With r2SCAN meta-GGA, we obtain for β-MgAgSb (P4/nmm) a field gradient Vzz (Mg) of -0.11 ×10²¹ V/m², a field gradient's asymmetry (Mg) of 0.00, a quadrupole coupling size (Mg) of 0.536 MHz, a highest NQR line (Mg) of 0.161 MHz, a field gradient Vzz (Ag) of -1.79 ×10²¹ V/m² and a field gradient's asymmetry (Ag) of 0.00.

Calculations on BaHg2 (P6/mmm) with r2SCAN meta-GGA yield a states at Fermi level with spin-orbit coupling of 0.83 per eV per atom.

With r2SCAN meta-GGA, we obtain for Sr3Ga2SnSi (Imm2) an interband ε2 (3 eV) of 13 and an interband ε2 (5 eV) of 6.5.

With r2SCAN+rVV10 shifted to the HSE06 gap, we obtain for C₆H₈Cl₈N₄Pt (Pnnm) a refractive index at 589 nm (along a) of 1.99, a refractive index at 589 nm (along b) of 1.92 and a refractive index at 589 nm (along c) of 1.81.

Calculations on Zr2IrGa3 (Cm) with r2SCAN meta-GGA yield an elastic constant (C46) of 4.4 GPa.

With r2SCAN meta-GGA, we obtain for laurionite-type lead hydroxide iodide an energy of formation of -1.1 eV/atom.

Calculations on Y₃In₂Ga₃O₁₂ garnet with r2SCAN meta-GGA yield a distance to the next valence band of 0.00 eV.

Calculations on NaUP₃O₁₁ (P2₁/c) with r2SCAN meta-GGA yield an electrons per atom (filled shells, U 6d) of 1.7, a band centre from the valence band top (filled shells, U 6d) of -3.28 eV, an electrons per atom (filled shells, U 5f) of 2.6, a band centre from the valence band top (filled shells, U 5f) of -1.38 eV, an electrons per atom (filled shells, P 3p) of 1.1 and a band centre from the valence band top (filled shells, P 3p) of -5.71 eV.

With r2SCAN+rVV10, we obtain for In2GaBr3 (Immm) a mean Bader charge (In) of 0.72 e, a mean Bader charge (Ga) of 0.66 e and a mean Bader charge (Br) of -0.70 e.

With r2SCAN+U, we obtain for LaBi₃Fe₄O₁₂ (Pm) a net moment of 0.0 μB/atom.

With r2SCAN meta-GGA, we obtain for CrFeB₂ (Pmc2₁) a unscreened plasma energy of free electrons of 2.94 eV, a least unscreened plasma energy over polarisations of 2.60 eV, a sunlight absorbed by an opaque piece of 43 %, a daylight through a 10 nm film of 20 %, a width of hyperbolic range of 0.00 eV and a mean interband ε2 from 800 to 2500 nm of 38.

Calculations on Rb₂Pd₃US₆ (Fmmm) with r2SCAN meta-GGA yield a band centre from the valence band top (filled shells, U 5f) of -0.93 eV, an electrons per atom (filled shells, S 3p) of 4.6 and a band centre from the valence band top (filled shells, S 3p) of -3.29 eV.

Calculations on AgSn₄ (P4/nbm) with r2SCAN meta-GGA yield an elastic constant (C11) of 82.0 GPa, an elastic constant (C12) of 52.2 GPa, an elastic constant (C13) of 39.0 GPa, an elastic constant (C33) of 54.2 GPa, an elastic constant (C44) of 9.4 GPa and an elastic constant (C66) of 8.6 GPa.

With r2SCAN meta-GGA, we obtain for TiPd6Tl (P4/mmm) an interband ε2 (0.5 eV) of 28, an interband ε2 (0.75 eV) of 31, an interband ε2 (1 eV) of 39, an interband ε2 (1.25 eV) of 46, an interband ε2 (1.5 eV) of 40 and an interband ε2 (2 eV) of 41.

With r2SCAN meta-GGA, we obtain for Ag₂Zn₅Ga (I4mm) a width of hyperbolic range of 0.00 eV and a mean interband ε2 from 800 to 2500 nm of 71.

With r2SCAN meta-GGA, we obtain for Ca6IrZn (Amm2) a mean Bader basin volume (Ca) of 22.5 Å³, a mean Bader basin volume (Ir) of 57.5 Å³ and a mean Bader basin volume (Zn) of 61.1 Å³.